First-principles data

Crystal, Symmetry, Method, Transverse acoustic velocity vT in polycrystalline form [km/s], Debye temperature from elastic constants [K]
ZnHgPb2O6, R3, DFT-LDA, 2.159, 307.8
CdZn4S3Te2, "Imm2, orthorhombic", DFT (PBEsol), 2.204, 256.5
HfTiZrNi4Sb4, "I-4, tetragonal", PET-OMat-S (machine-learned potential), 2.620, 321.4
indium gallium aluminum antimonide (InGaAlSb3), "Cm, monoclinic", DFT (PBEsol), 2.256, 238.7
Co-Nb-V compound Co4Nb3V, "I4/mmm, tetragonal", PET-OMat-S (machine-learned potential), 2.520, 354.1
K4SiGeSb4, I222, DFT (PBEsol), 1.324, 134.4
Co4Al4SiGe3, "I4mm, tetragonal", SevenNet-l3i5 (machine-learned potential), 2.358, 328.0
Ge2Al3GaO8, "P1, triclinic", MACE-MPA-0 (machine-learned potential), 2.991, 404.1
Ti-V-Ga-Al compound TiVGaAl, "Pmmm, orthorhombic", HISS, 3.843, 518.7
Mg2Sb2O7, "C2/m, monoclinic", HSE06 hybrid DFT, 2.891, 402.8
MgZnGeSeS3, "P1, triclinic", r2SCAN meta-GGA, 2.595, 303.7
Cd3ZnSe3Te, "Cm, monoclinic", DFT (PBEsol), 1.701, 187.6
Ti2Au2InGa3, Fmmm, PET-MAD-S 1.6 (machine-learned potential), 1.998, 260.5
NaInSeTe, "I2_12_12_1, orthorhombic", DFT (PBEsol), 1.149, 120.0
Cu2CdGeSe3S, P1, PET-OMat-S (machine-learned potential), 2.104, 246.8
Ni4BiP3Te4, "P3m1, trigonal", rVV10, 1.419, 172.2
Nb-Cu compound NbCu3, "I4/mmm, tetragonal", DFT-LDA, 2.471, 357.0
MgInAlSe2S2, "C2, monoclinic", PET-OMAD-S (machine-learned potential), 2.111, 239.7
B2AlP2As, "I-4m2, tetragonal", DFT (PBEsol), 5.079, 678.1
Ca4NBiTe, "Cmcm, orthorhombic", DFT (PBEsol), 2.536, 283.4
Mg2Sc2N2SO, I4/mmm, HSE06 hybrid DFT, 5.545, 790.8
Co5PtNi2, I4/mmm, PET-OMat-S (machine-learned potential), 3.021, 443.1
Sr4NiPtCu2P4, "Imm2, orthorhombic", SevenNet-0 (machine-learned potential), 2.113, 255.8
Cs3H2F, Immm, DFT (PBEsol), 1.459, 157.1
Mg2SnGeAs2P2, "C2, monoclinic", PET-MAD-S 1.6 (machine-learned potential), 2.690, 306.1
MgSeO4, "Pmn2_1, orthorhombic", DFT (PBEsol), 3.188, 462.8
lanthanum lutetium sulfide (LaLuS3), "Cmcm, orthorhombic", DFT (PBEsol), 2.559, 300.1
Ta-Zn-Al compound Ta2ZnAl, "Amm2, orthorhombic", DFT (PBEsol), 2.406, 318.4
IrAsTe, "Pca2_1, orthorhombic", DFT (PBEsol), 2.940, 360.4
Ba2ZnO2BrCl, Cm, HISS+SOC, 1.938, 223.2
YInP2O8, I-4m2, PET-OMAD-S (machine-learned potential), 3.673, 541.0
ScZn2, P6/mmm, DFT (PBEsol), 3.144, 405.8